First-principles data

| formula | case | theory | remark | result |
|---|---|---|---|---|
| gaseous CuCl(vtms) | name: chloro(vinyltrimethylsilane)copper | binary-encounter-Bethe (BEB) theory on Hartree-Fock orbitals with an ωB97M-V threshold | not checked against measurements; its ionization threshold is unsure; Hartree-Fock's electronic state may differ from DFT's | total electron impact ionisation cross-section at 10 eV 0.221 Å²; total electron impact ionisation cross-section at 12 eV 0.915 Å²; total electron impact ionisation cross-section at 15 eV 2.67 Å²; total electron impact ionisation cross-section at 20 eV 6.99 Å²; total electron impact ionisation cross-section at 30 eV 13.6 Å²; total electron impact ionisation cross-section at 50 eV 19.6 Å² |
| CH3CH2CH3 on the (110) surface of molybdenum | - | detailed balance with unit sticking on rev-vdW-DF2 | this method missed its lab check on binding energies | log10(kd/s⁻¹) for desorption at 200 °C 11.4; log10(kd/s⁻¹) for desorption at 300 °C 12.0; log10(kd/s⁻¹) for desorption at 400 °C 12.4 |
| transformation of surface-bound Mo(NH2)Cl into surface-bound Mo(HCl)(NH) on the Mo/N-terminated (001) facet of β-phase Mo2N | - | r2SCAN+rVV10//rev-vdW-DF2 | this method puts whole depositions too far uphill; the program warned about an electronic state | energy change of the surface reaction, each species adsorbed on its own 2.76 eV |
| gaseous TaHBr4 | - | PBE0-D3(BJ) | - | R(Ta-H), central atom-ligand 1.719 Å; shortest Ta-Br bond length (center to ligand) 2.409 Å; longest Ta-Br bond length, centre to ligand 2.439 Å; IAO atomic charge at the Ta centre 1.04 e; Bader partial charge on the Ta centre 2.25 e |
| Al(C2H5)Cl2 adsorbed on Al/Ni-terminated NiAl(110) | - | rev-vdW-DF2 | - | ΔZPE of adsorption 0 eV; q_Bader(ads) -0.27 e; adsorption-induced work function change at a coverage of one adsorbate per 0.94 nm² 0.08 eV; ω_max of the adsorbate (harmonic) 2975 1/cm |
| polar orthorhombic (Pca21) ZrO2 with Al on 6.25% of the cation sites, compensating vacancies on 1.56% of the O sites and uncompensated vacancies on 1.56% of the O sites | stress-free, one quasi-random Zr30Al2O62 cell, single domain, axis 1 the long one and 3 along the polarization as counted from fluorite | DFT (r2SCAN) | not checked against measurements; uncertain, as one strain is very soft | piezoelectric coefficient d33 -1.9 pm/V; piezoelectric coefficient d31 -4.6 pm/V; piezoelectric coefficient d32 -2.5 pm/V; piezoelectric coefficient d15 -7.3 pm/V; piezoelectric coefficient d24 13.0 pm/V |
| clean Pt(111) | C atom (in C8H10O2Ru; bonded to 3 C and Ru; one of 2 alike) of the adsorbed product of the step Ru(dmbd)(CO)3 → Ru(dmbd)(CO)2* + CO* (dmbd = 2,3-dimethylbutadiene), at a coverage of 0.94/nm² | r2SCAN+rVV10 | the program warned about the relaxation's electronic state; the product may have lower forms | min. C-C bond distance 1.42 Å; longest C-C bond distance 1.50 Å; d_C-Ru 2.18 Å; height above the topmost non-hydrogen atom of the adsorbate-free surface 4.1 Å |
| gaseous MoBr2 | name: molybdenum dibromide | ωB97M-V//ωB97X-D3(BJ) | - | cation energy change on optimisation from the neutral molecule's geometry -0.18 eV; anion energy change on optimisation from the neutral molecule's geometry -0.65 eV |